Computed values

Crystal  Space group  Theory  Highest polar longitudinal frequency [cm-1]
Ga₃Ag₃SiSe₈  #81  r2SCAN and r2SCAN+rVV10  439
CrCaB₃O₇  #67  r2SCAN+U and HSE06  1386
LuTlS₂  #166  r²SCAN  289
TlIO3  R3m  r²SCAN  787